Calculated properties

We ran r2SCAN shifted to the HSE06 gap on ordered Mg₀.₇₅Zn₀.₂₅O in P4̄3m, No. 215 and found that its RI (long-wavelength limit) is 1.71, its high-frequency relative permittivity is 2.92, its refractive index n (λ = 589 nm) is 1.74, its constringence is 35, its direct absorption onset at α = 1 μm⁻¹ is 4.46 eV and its computed absorption onset relative to the band gap is 0.00 eV.